First-principles data

N vacancy near the interface of a SiO2 layer on top of Si3N4, d_int = 0.7 Å (in a-Si3N4, from interface #1)
functional: r²SCAN
remark: one site in one model; shallow levels aren't counted; the defect moves or rebonds away from this site
stable charge state at the VBM of amorphous Si3N4: 1 e
defect charge state with the Fermi level at the conduction band edge of amorphous Si3N4: -1 e